Q: What does DD-r²SCANH with spin-orbit coupling give for Rb$_{3}$MoO$_{3}$F$_{3}$ in R3?
A: The computed band gap is 8.02 eV.

Task: estimate the r2SCAN meta-GGA result for CsVTeO$_{6}$ in C2.
Answer: volume 14.2 Å³ per atom